First-principles data

CsLiTl2Br8 (R32) / r²SCAN+rVV10 / Li quadrupolar coupling magnitude 0.046 MHz / highest NQR transition frequency for Li 0.023 MHz / principal EFG component V_zz at the Tl site 0.80 ×10²¹ V/m² / η of the EFG at Tl 0.00
CrUO4 (Pbcn) / r²SCAN+U / theoretical direct gap E_g^dir 2.02 eV / theoretical energy gap including spin-orbit interaction 1.79 eV
Rh₃Mg₅ (Cmmm, no. 65) / r2SCAN meta-GGA / average Bader volume of Mg 5.8 Å^3 / average Bader volume of Rh 32.4 Å^3
Al₂Ni₈Mn (C2/m, no. 12) / r2SCAN meta-GGA / first-neighbor distance r(Ni–Al) 2.41 Å / nearest-neighbour spacing d(Ni–Ni) 2.41 Å / first-neighbor distance r(Mn–Ni) 2.46 Å